Computed values

According to PET-OMat-S (machine-learned potential), Mo7CrN8 (Cm, no. 8) (biaxial ε∥ = -0.5%, (001) plane) has an energy relative to the unstrained cell of 0.692 meV/atom and a mean in-plane stress, positive in tension of -2.294 GPa. At the PBEsol level, InBAsP (Pmn21, no. 31) (under biaxial strain of -2.4% in the (001) plane, other dimensions fixed) shows an energy relative to the unstrained cell of 15.03 meV/atom and a mean in-plane stress, positive in tension of -5.566 GPa. According to PET-MAD-S 1.6+D3(BJ) (machine-learned potential), TiSn2S4Se2 (P3m1, no. 156) (shear strain of +4.5% between the [1-100] and [0001] directions) has an energy relative to the unstrained cell of 1.539 meV/atom and a shear stress of 0.504 GPa. At the r2SCAN level, SiO2 (P6222, no. 180) ([0001] axis strained by +3%, remaining dimensions unchanged) shows an energy relative to the unstrained cell of 7.344 meV/atom and a uniaxial stress, positive in tension of 6.204 GPa. According to MACE-MPA-0 (machine-learned potential), LaYCuO4 (Aem2, no. 39) (biaxial ε∥ = +1.2%, (010) plane) has an energy relative to the unstrained cell of 2.619 meV/atom and a mean in-plane stress, positive in tension of 2.586 GPa. At the PET-OMAD-S+D3(BJ) (machine-learned potential) level, TiO2 (P3121, no. 152) (biaxial ε∥ = +2%, (0001) plane) shows an energy relative to the unstrained cell of 0.494 meV/atom and a mean in-plane stress, positive in tension of 0.240 GPa. At the PBEsol level, KBe2BO3F2 (R32) (-1.6% uniaxial strain along [11-20]) shows an energy relative to the unstrained cell of 1.978 meV/atom and a uniaxial stress, positive in tension of -3.194 GPa. At the PET-OMat-S (machine-learned potential) level, fluorite CaF2 (+3% [001] uniaxial strain) shows an energy relative to the unstrained cell of 5.325 meV/atom and a uniaxial stress, positive in tension of 4.059 GPa. According to GFN1-xTB (tight binding), SnSi5 (P3m1, no. 156) (biaxial ε∥ = +1%, (0001) plane) has an energy relative to the unstrained cell of 2.122 meV/atom and a mean in-plane stress, positive in tension of 1.453 GPa. At the PBEsol level, CoFe (Pmm2, no. 25) (biaxial ε∥ = -2%, (001) plane) (remark: doubtful) shows an energy relative to the unstrained cell of 12.48 meV/atom. According to PET-OMat-S (machine-learned potential), TaRuIrCo (Pmmm, no. 47) (biaxial ε∥ = -1.5%, (100) plane) has an energy relative to the unstrained cell of 6.999 meV/atom and a mean in-plane stress, positive in tension of -5.565 GPa. At the PET-OMAD-S (machine-learned potential) level, InAl5N6 (P3m1, no. 156) (under biaxial strain of -2.4% in the (0001) plane, other dimensions fixed) shows an energy relative to the unstrained cell of 19.06 meV/atom and a mean in-plane stress, positive in tension of -11.87 GPa. At the PBE level, baddeleyite-type HfO2 (biaxial ε∥ = -4.5%, (010) plane) (remark: doubtful) shows an energy relative to the unstrained cell of 40.68 meV/atom. At the PET-OMAD-S (machine-learned potential) level, Y6ScGaN8 (P2/m, no. 10) (under biaxial strain of +2.4% in the (001) plane, other dimensions fixed) shows an energy relative to the unstrained cell of 18.77 meV/atom and a mean in-plane stress, positive in tension of 8.919 GPa. According to PBEsol, CuAu-ordered InGaSb2 (-1.2% [100] uniaxial strain) has an energy relative to the unstrained cell of 0.893 meV/atom and a uniaxial stress, positive in tension of -0.771 GPa. According to EAM (force field), face-centered cubic Al (-1% [111] uniaxial strain) has an energy relative to the unstrained cell of 0.489 meV/atom and a uniaxial stress, positive in tension of -1.003 GPa. At the optB88-vdW level, HfTiO4 (C2, no. 5) (biaxial ε∥ = +1%, (001) plane) shows an energy relative to the unstrained cell of 1.786 meV/atom and a mean in-plane stress, positive in tension of 2.240 GPa. According to MACE-MPA-0 (machine-learned potential), TaNbN2 (P-6, no. 174) (shear strain of +2.25% between the [11-20] and [1-100] directions) has an energy relative to the unstrained cell of 1.408 meV/atom and a shear stress of 1.743 GPa. According to r2SCAN+rVV10, 1T-HfSe2 (P-3m1, no. 164) (biaxial ε∥ = +0.75%, (0001) plane) has an energy relative to the unstrained cell of 1.217 meV/atom and a mean in-plane stress, positive in tension of 1.089 GPa. At the CHGNet 0.3.0 (machine-learned potential) level, VNbSe4 (Cmmm, no. 65) (under biaxial strain of +2% in the (001) plane, other dimensions fixed) shows an energy relative to the unstrained cell of 8.401 meV/atom and a mean in-plane stress, positive in tension of 2.550 GPa. At the PET-OMAD-S+D3(BJ) (machine-learned potential) level, Cd3Se2Te (Cmc21) (-3.6% uniaxial strain along [100], other dimensions held) shows an energy relative to the unstrained cell of 8.514 meV/atom and a uniaxial stress, positive in tension of -2.635 GPa. According to CHGNet 0.3.0 (machine-learned potential), a nanosheet of MnTiCl6 (biaxial in-plane strain ε = +2.4%) has an energy relative to the unstrained cell of 3.871 meV/atom and a mean in-plane stress, positive in tension of 0.472 N/m. At the r2SCAN level, PtSn4 (Ccce, no. 68) (+1.5% [001] uniaxial strain) (remark: doubtful: the k-mesh, or the interpolation on it, may be too coarse) shows an energy relative to the unstrained cell of 1.863 meV/atom and a uniaxial stress, positive in tension of 1.705 GPa. According to PET-MAD-S 1.6 (machine-learned potential), Mg4SiGe (R-3m, no. 166) (biaxial ε∥ = -0.8%, (0001) plane) has an energy relative to the unstrained cell of 1.179 meV/atom and a mean in-plane stress, positive in tension of -1.125 GPa. At the MACE-MPA-0 (machine-learned potential) level, a nanosheet of MoReS4 (biaxial in-plane strain ε = +0.75%) shows an energy relative to the unstrained cell of 2.126 meV/atom and a mean in-plane stress, positive in tension of 1.482 N/m. At the PET-MAD-S 1.6 (machine-learned potential) level, Zr6CN3 (R3, no. 146) (biaxial ε∥ = -4.5%, (0001) plane) shows an energy relative to the unstrained cell of 71.92 meV/atom and a mean in-plane stress, positive in tension of -18.61 GPa. At the optB88-vdW level, MnCoNi6 (P4/mmm, no. 123) (biaxial ε∥ = -1.6%, (001) plane) (remark: doubtful: it includes the strain energy of another functional's geometry) shows an energy relative to the unstrained cell of 13.13 meV/atom. According to r2SCAN, Sn2GeSi5 (Pm, no. 6) (biaxial ε∥ = +1.5%, (100) plane) has an energy relative to the unstrained cell of 5.575 meV/atom and a mean in-plane stress, positive in tension of 2.503 GPa. At the MACE-MPA-0 (machine-learned potential) level, HfTiB4 (P6/mmm, no. 191) ([0001] axis strained by +3.6%, remaining dimensions unchanged) shows an energy relative to the unstrained cell of 17.86 meV/atom and a uniaxial stress, positive in tension of 16.08 GPa. At the PET-OMat-S (machine-learned potential) level, Mn6SiSnC2 (P4/mmm, no. 123) (under biaxial strain of +2.4% in the (001) plane, other dimensions fixed) shows an energy relative to the unstrained cell of 12.56 meV/atom and a mean in-plane stress, positive in tension of 6.317 GPa. According to PBEsol, SnS2 (Fd-3m, no. 227) (-1% [110] uniaxial strain) has an energy relative to the unstrained cell of 0.524 meV/atom and a uniaxial stress, positive in tension of -0.730 GPa. At the PBE+D3(BJ) level, a nanosheet of CdMgCl4 (biaxial in-plane strain ε = +0.8%) shows an energy relative to the unstrained cell of 0.512 meV/atom and a mean in-plane stress, positive in tension of 0.352 N/m.